First-principles data

Crystal  Symmetry  Case  Functional  Remark  Result
tetragonal AlMn  No. 123  -  PBEsol+SOC  -  magnetic moment 1.13 μB/atom
tetragonal W₅CoTa₄  No. 123  -  HSE06  -  magnetic moment 0.21 μB/atom
monoclinic C₁₀H₄Br₂N₄S₄  No. 14  pressurized to 3 GPa  HSE06+D3(BJ)  -  computed smallest direct gap 1.927 eV; hole mass (harmonic mean over directions) 1.031 m_e
rhombohedral Ni₃IrV₄  No. 166  -  PBEsol+DMFT  -  largest lasting moment of a d shell in the paramagnet 0.764 μB; largest instantaneous moment of a d shell 2.068 μB; mass enhancement of the quasiparticles 1.603
tetragonal BiNiRhSrSb  No. 129  -  PET-OMat-S (machine-learned potential)  -  formation energy -0.51 eV/atom
trigonal VTi₃C₂P₂  No. 164  -  r2SCAN  -  volume 12.2 Å³/atom
D019 Ti3Sn  P63/mmc  +1.5% uniaxial strain along [0001], other dimensions held  r2SCAN  doubtful: the average over energy may be far from the value at the Fermi level itself, and can even change the other way  density of states within about 0.2 eV of the Fermi level 1.059 states/eV per atom
cubic PdTa₃  No. 223  -  HSE06  -  Poisson's ratio (Hill average) 0.305; longitudinal speed of sound in a polycrystal 4.759 km/s; transverse speed of sound in a polycrystal 2.521 km/s; elastic Debye temperature 324.9 K
monoclinic Zn₄Ir₄MgLi₃  No. 8  -  WC  -  density of states within about 0.4 eV of the Fermi level 0.606 states/eV per atom
rhombohedral ordered Sc₂Se₁.₅Te₁.₅  No. 166  -0.75% (0001) biaxial strain  SevenNet-0+D3(BJ) (machine-learned potential)  -  energy relative to the unstrained cell 0.621 meV/atom; mean in-plane stress, positive in tension -0.528 GPa
Hf2CoIn  P4/mmm  spins ferromagnetic  LDA  -  computed band gap 0.00 eV
monoclinic C₄H₈N₂O₄  No. 12  pressurized to 8 GPa  GLLB-SC  -  computed smallest direct gap 5.225 eV
cubic GaIn₃O  No. 221  -  LDA  -  density of states within about 0.2 eV of the Fermi level 0.590 states/eV per atom; elastic constant C11 64.43 GPa; elastic constant C12 51.69 GPa; elastic constant C44 -10.31 GPa
trigonal Hf₃S₂Se₂Te₂  No. 156  +5.4% [11̄00]/[0001] shear strain  v2-sregTM  -  computed band gap 0.00 eV
orthorhombic Mn₆CrTa₅  No. 71  -  MACE-MPA-0 (machine-learned potential)  without LO-TO splitting  highest zone-center phonon 266 cm-1
orthorhombic Mn₂CaO₃  No. 65  -  PBEsol  without LO-TO splitting  highest zone-center phonon 627 cm-1